Simulation summary

Compound	Space group	Functional	Remark	Result
Li2MgSiSe4	Pmn21	hybrid DFT (HSE06)	-	theoretical E_g (direct) 3.54 eV
tetragonal KMnP	No. 129	r²SCAN+rVV10	-	theoretical E_g (direct) 1.40 eV
orthorhombic CsRbHgCl4	No. 40	hybrid DFT (HSE06)	-	theoretical E_g (direct) 4.44 eV
cubic Rb2NaTlF6	No. 225	hybrid DFT (HSE06)	-	theoretical E_g (direct) 5.69 eV
trigonal Rb2AgIrBr6	No. 164	hybrid DFT (HSE06)	-	theoretical E_g (direct) 2.81 eV
orthorhombic AlOCl	No. 29	hybrid DFT (HSE06)	-	theoretical E_g (direct) 5.62 eV
KLu2F7	Cmmm	DFT (r2SCAN)	-	theoretical E_g (direct) 6.62 eV
triclinic HP2O2F3	No. 2	r²SCAN+D4	-	theoretical E_g (direct) 4.73 eV
SnP2S	Pmn21	hybrid DFT (HSE06)	-	theoretical E_g (direct) 0.92 eV
orthorhombic SeO2	No. 64	hybrid DFT (HSE06)	-	theoretical E_g (direct) 5.28 eV
monoclinic K3Tb(PO4)2	No. 11	DFT (r2SCAN)	4f levels left out	theoretical E_g (direct) 6.01 eV
rhombohedral Lu17Al15O48	No. 148	hybrid DFT (HSE06)	-	theoretical E_g (direct) 6.01 eV; density ρ 7.51 g/cm³; signed distance to the hull of all other phases (positive above) 44 meV atom⁻¹
triclinic As2TeSe2	No. 1	hybrid DFT (HSE06)	-	theoretical E_g (direct) 1.91 eV
CuNi7Mn2O10	C2/m	r²SCAN+U	-	theoretical E_g (direct) 0.77 eV
monoclinic ZrSe2S	No. 11	hybrid DFT (HSE06)	-	theoretical E_g (direct) 1.64 eV; density ρ 4.80 g/cm³; signed distance to the hull of all other phases (positive above) -15 meV atom⁻¹
hexagonal NbHTe2	No. 194	hybrid DFT (HSE06)	-	theoretical E_g (direct) 2.14 eV